First-principles data

Calculations on Ge1 S1 Se1 (#156) with DFT (LDA) yield a ΔHf of -0.31 eV atom⁻¹.

With DFT (LDA), we obtain for Mg2 S1 Se1 (#160) (remark: doubtful: it includes the strain energy of another functional's geometry) a ΔHf of -1.36 eV atom⁻¹.